cubic AgTi3 (Pm-3m, no. 221) by r2SCAN => bulk modulus B 121 GPa